Calculated properties

compound	space group	case	method	remark	theoretical lowest direct bandgap [eV]	experiment
InPS₃	Immm, no. 71	-	hybrid DFT (HSE06)	-	2.715	-
AsP	-	2D sheet	DFT (LDA)	-	0.637	-
PbAs₂S₄	Pnma, no. 62	-	mBJ	-	1.300	-
AgAu₂N	P4/mmm, no. 123	under biaxial strain of -1% in the (001) plane	HSE06+D3(BJ)	-	0.967	-
LaBiAl2O6	I-42m	+1.5% uniaxial strain along [100], other dimensions held	LAK	-	3.319	-
Li₂CdZnP₂	R3m, no. 160	under biaxial strain of +1% in the (0001) plane	HSE06@PBE	-	1.761	-
CsInOS	Pmm2, no. 25	at 1.5 GPa	HSE06@PBE	-	1.525	-
t-hafnium oxide	-	(001) in-plane biaxial strain of -3%, no out-of-plane cell relaxation	DFT-PBEsol	-	4.646	unstrained HfO2 (phase not stated): smallest direct gap = 5.9 eV
lutetium tantalate	P4̄m2, no. 115	at 12 GPa	GW (G0W0@PBE)	doubtful	2.215	-
Li2HfMoO6	C2	-2.4% biaxial strain in the (010) plane, other dimensions held	DFT (r2SCAN)	-	2.921	-
TiBr2	-	sheet, +2.4% uniaxial strain along a shortest lattice vector, other dimensions held	DFT-PBEsol	-	0.296	-
Ge3Si5	Cm	+1.5% biaxial strain in the (100) plane	DFT (r2SCAN)	-	0.658	-
CdInAlO₄	R3m, no. 160	under uniaxial strain of -1% in the [0001] direction	PBE+D3	-	1.092	-
GeS2	I-42d	-	DFT-PBEsol	-	2.472	-
akimotoite (magnesium metasilicate)	R3̄, no. 148	under biaxial strain of +3% in the (0001) plane	HSE06+D3(BJ)-ATM	-	7.125	unstrained MgSiO3 (enstatite, Pbca): band gap = 8.8 eV (300 K, normal-incidence specular reflectance)
In₃GaSe₂S₂	P3m1, no. 156	(0001) in-plane biaxial strain of -3%, no out-of-plane cell relaxation	HSE06@PBE	-	1.748	-